Calculated properties

Within r2SCAN+rVV10, LuPd(110) (Pm-3m)/SrCaSn(100) (Pnma) is found to have a closest atomic contact across the interface of 2.83 Å and an interface dipole potential of 1.56 eV.